| Crystal | Space group | Case | Theory | Remark | Result | lab value |
|---|---|---|---|---|---|---|
| SnZnCs2I6 | P4/m | - | PET-OMat-S (machine-learned potential) | - | lowest zone-centre optic mode frequency (negative when imaginary) -111.1 cm⁻¹ | - |
| Mg2SSe | P-4m2 | +0.5% uniaxial strain along [110] | PBEsol | - | lowest zone-centre optic mode frequency (negative when imaginary) 96.70 cm⁻¹; mean high-frequency relative permittivity 4.436; directionally averaged long-wavelength refractive index 2.106 | - |
| rock-salt TiN | - | +1.5% biaxial strain in the (001) plane, other dimensions held | MEAM (force field) | - | lowest zone-centre optic mode frequency (negative when imaginary) 421.3 cm⁻¹ | - |
| TiBaO3 | Amm2 | at 10 GPa | PBEsol | doubtful | lowest zone-centre optic mode frequency (negative when imaginary) 52.60 cm⁻¹ | - |
| NiFeF4 | Cmmm | - | SevenNet-0 (machine-learned potential) | - | lowest zone-centre optic mode frequency (negative when imaginary) 67.44 cm⁻¹ | - |
| hcp Al | - | -1% biaxial strain in the (0001) plane | PET-OMat-S (machine-learned potential) | - | lowest zone-centre optic mode frequency (negative when imaginary) 114.4 cm⁻¹ | - |
| SbAl2PAs2 | Imm2 | - | PET-MAD-S 1.6 (machine-learned potential) | - | lowest zone-centre optic mode frequency (negative when imaginary) 62.61 cm⁻¹ | - |
| Sr2HfZrO6 | Fm-3m | - | PBE | - | lowest zone-centre optic mode frequency (negative when imaginary) -153.9 cm⁻¹ | - |
| alpha-GeTe | R3m | +1.5% biaxial strain in the (0001) plane, other dimensions held | PBEsol | - | lowest zone-centre optic mode frequency (negative when imaginary) 68.08 cm⁻¹ | - |
| AlGa2As3 | P3m1 | -1.6% biaxial strain in the (10-10) plane | GFN1-xTB (tight binding) | - | lowest zone-centre optic mode frequency (negative when imaginary) 40.42 cm⁻¹ | - |
| NiPtRuFe3 | P3m1 | - | MACE-MPA-0 (machine-learned potential) | not the ground state | lowest zone-centre optic mode frequency (negative when imaginary) 58.42 cm⁻¹ | - |
| HfSiO4 | Cmmm | +1.5% uniaxial strain along [001] | PBE | - | lowest zone-centre optic mode frequency (negative when imaginary) 152.2 cm⁻¹ | - |
| SiGe | P21/m | +2.4% biaxial strain in the (001) plane | Tersoff (force field) | - | lowest zone-centre optic mode frequency (negative when imaginary) 123.7 cm⁻¹ | - |
| ScAlN2 | P-3m1 | +0.75% biaxial strain in the (0001) plane | PBEsol | - | lowest zone-centre optic mode frequency (negative when imaginary) 123.4 cm⁻¹ | - |
| NbTa3C4 | P-6m2 | - | MACE-MPA-0 (machine-learned potential) | - | lowest zone-centre optic mode frequency (negative when imaginary) 93.43 cm⁻¹ | - |
| HgCd4S5 | R3m | - | PET-OMat-S (machine-learned potential) | - | lowest zone-centre optic mode frequency (negative when imaginary) 24.12 cm⁻¹ | - |
| NaAgO | P-42m | - | PBE | - | lowest zone-centre optic mode frequency (negative when imaginary) 23.10 cm⁻¹ | - |
| CsNiCl3-type CdCsBr3 | - | - | r2SCAN | - | lowest zone-centre optic mode frequency (negative when imaginary) 25.04 cm⁻¹; mean high-frequency relative permittivity 3.182; directionally averaged long-wavelength refractive index 1.784; optical birefringence (extraordinary minus ordinary) 0.054 | refractive index 1.76 (hexagonal, at 1000 nm) |
| galena (PbS) | Fm-3m | +0.5% biaxial strain in the (001) plane | PBE | - | lowest zone-centre optic mode frequency (negative when imaginary) 33.34 cm⁻¹ | - |
| MnPdCoFe | Pmmm | - | SevenNet-0 (machine-learned potential) | doubtful: it relaxed to a cell whose proportions differ from the given one's by over 8% | lowest zone-centre optic mode frequency (negative when imaginary) 57.79 cm⁻¹ | - |
| Pd2NCl | P-4m2 | - | PET-OMat-S (machine-learned potential) | - | lowest zone-centre optic mode frequency (negative when imaginary) 105.3 cm⁻¹ | - |
| HfZrPb2O6 | R3m | - | SevenNet-l3i5 (machine-learned potential) | - | lowest zone-centre optic mode frequency (negative when imaginary) -71.34 cm⁻¹ | - |
| Sc2LuLaO6 | R3 | - | MACE-MPA-0 (machine-learned potential) | - | lowest zone-centre optic mode frequency (negative when imaginary) 76.73 cm⁻¹ | - |
| Ag2YP2 | I4/mmm | - | SevenNet-l3i5 (machine-learned potential) | - | lowest zone-centre optic mode frequency (negative when imaginary) -44.25 cm⁻¹ | - |
| GaSb-I | - | +1.5% biaxial strain in the (110) plane | revPBE+D3(BJ) | - | lowest zone-centre optic mode frequency (negative when imaginary) 221.6 cm⁻¹ | - |
| Mg2SiO4 | Fd-3m | -0.8% uniaxial strain along [110] | PBEsol | - | lowest zone-centre optic mode frequency (negative when imaginary) 200.6 cm⁻¹; mean high-frequency relative permittivity 3.056; directionally averaged long-wavelength refractive index 1.748 | unstrained Mg2SiO4 (olivine): refractive index 1.651 (at 589 nm, mean index) |
| rutile MgF2 | P4_2/mnm | - | MACE-MPA-0 (machine-learned potential) | - | lowest zone-centre optic mode frequency (negative when imaginary) 101.5 cm⁻¹ | - |
| TiTaRu2 | P4/mmm | - | PBE | - | lowest zone-centre optic mode frequency (negative when imaginary) 120.2 cm⁻¹ | - |
| LaAsO4 | I41/amd | at 12 GPa | PET-OMat-S+D3(BJ) (machine-learned potential) | - | lowest zone-centre optic mode frequency (negative when imaginary) -81.24 cm⁻¹ | - |
| Mo2WTiSi8 | I-4m2 | - | PET-OMAD-S (machine-learned potential) | - | lowest zone-centre optic mode frequency (negative when imaginary) 158.2 cm⁻¹ | - |
| SnInCu6 | P4/mmm | - | PBEsol | - | lowest zone-centre optic mode frequency (negative when imaginary) 103.8 cm⁻¹ | - |
| InCuAgNi | Pmmm | - | SevenNet-0 (machine-learned potential) | - | lowest zone-centre optic mode frequency (negative when imaginary) 69.49 cm⁻¹ | - |